Calculated properties

amorphous Si3N4 with 4.3 NH2 and 4.3 NH per nm², surface N atom (bonded to H and Si, and to C of the adsorbate; 0.3 Å below the adsorbate-free surface's top heavy atom) beside reacted W(CO)6 (inserted into a surface Si-N bond), coverage 0.86 per nm² by r²SCAN+rVV10 (remark: one small patch, and a learned potential made the glass; the surface is metastable, as it has a lower form; other products may be lower) => bonded N–H distance 1.01 Å, bonded N–Si distance 1.79 Å, surface–adsorbate N–C bond length 1.33 Å
(0001)-oriented α-Al₂O₃ with its surface hydroxylated to 15.3 bridging OH per nm², N atom (in C4H12NSi; bonded to H, C and Si; accepting an H bond from O) of the adsorbed product of the step O-H* + SiH2(NHtBu)2 → O-SiH2(NHtBu)* + tBuNH2, surface coverage 0.73 nm⁻² by r²SCAN+rVV10 (remark: the product may have lower forms) => bonded N–H distance 1.02 Å, bonded N–C distance 1.47 Å, bonded N–Si distance 1.73 Å, H···A contact length of the accepted hydrogen bond (D = O) 1.76 Å, vertical distance above the highest heavy atom of the adsorbate-free surface 2.4 Å
clean Si(100)-p(2×2) surface with asymmetric dimers, N atom (bonded to H, N and C) of intact adsorbed benzotriazole, surface coverage 0.85 nm⁻² by r²SCAN+rVV10 => bonded N–H distance 1.01 Å, N-N bond distance 1.34 Å, bonded N–C distance 1.35 Å, vertical distance above the highest heavy atom of the adsorbate-free surface 3.0 Å
(101) face of alpha-cristobalite SiO₂ carrying 4.9 hydroxyls per square nanometre as single silanols, N atom (in H2MgN; bonded to 2 H and Mg) of the adsorbed product of the step O-Mg(C5H5)* + NH3 → O-Mg(NH2)* + CpH (earlier: MgCp2 binds at O-H and loses Cp as CpH), surface coverage 0.61 nm⁻² by r²SCAN+rVV10 (remark: the product may have lower forms) => bonded N–H distance 1.01 Å, bonded N–Mg distance 1.90 Å, vertical distance above the highest heavy atom of the adsorbate-free surface 2.7 Å